Formula  System  Method  Remark  Top optical phonon [cm-1]
gamma titanium aluminide  -1.5% (001) biaxial strain  DFT (PBEsol)  without LO-TO splitting  309